Simulation summary

LaInTe2 in R3m was studied in DFT-HSE06, where its calculated band gap equals 0.6 eV. Within PBEsol+SOC, MoF3 in R-3c, No. 167 (remark: not the ground state) is found to have a magnetic moment of 0.7 μB per atom.